First-principles data

[r2SCAN on r2SCAN+rVV10 geometries] P2O5-SiO2 glass with an atomic ratio Si:P of 8:1 (model composition Si₃₂P₄O₇₄), one H2O molecule, at one cell's lowest site, centred 2.3 Å from the nearest atom of the undisturbed glass, closest contact H to O 2.00 Å (remark: not checked against measurements; the glass is a bond-switching model): solution energy (relative to the free gas, negative if bound) = -0.40 eV
[optB86b-vdW on r2SCAN geometries] tungsten disilicide (space group I4/mmm), Ag_{Si}, rich limits set by the pure elements or spontaneous vacancies, ignoring other compounds (remark: not checked against measurements; may not be converged with the cell's size): Ag impurity formation energy in the W-rich limit, referenced to bulk Ag = 2.06 eV, Ag impurity formation energy in the Si-rich limit, referenced to bulk Ag = 2.52 eV
[r2SCAN meta-GGA] TiSi2 (space group Fddd), Br trapped at a vacancy of Si, Br next to 5 Ti and 9 Si, including the vacancy's formation, Br taken from HBr with release of H2, removed Si referred to the pure element (remark: not checked against measurements): solution energy without ZPE correction = 2.19 eV, dissolution energy including zero-point vibrational energy = 2.20 eV
[r2SCAN+rVV10] H₁₂Si₁₀₈ model of a-Si:H with 10% H, one CH4 molecule, at one cell's lowest site, centred 2.51 Å from the nearest atom of the undisturbed glass, closest contact H to H 2.25 Å (remark: not checked against measurements; a learned potential made the glass): solution energy (relative to the free gas, negative if bound) = -0.16 eV, vibrational zero-point contribution to the solution energy E_sol = 0.05 eV